DFT results

PBEsol predicts that Ta2Sc3N3O4 (I-4m2) has a calculated energy gap of 0.00 eV. r2SCAN gives Ga5Al3N8 (P3m1) a hole effective mass mh* harmonically averaged over directions of 0.809 m₀. PBEsol gives Ta2Nb2AsP3 (Cm) (+2.4% biaxial strain in the (010) plane) a unit-cell parameter a of 12.12 Å, a b of 3.273 Å, a c lattice constant of 6.870 Å, a ρ of 9.090 g/cm3, a mean distance to the closest neighbouring atom of 2.542 Å and a minimum first-shell coordination distance d_min of Nb of 2.540 Å. PBEsol predicts that the Ti-In compound Ti3In (Pm-3m) (remark: without LO-TO splitting) has a highest optical phonon frequency at Γ of 247 cm^-1.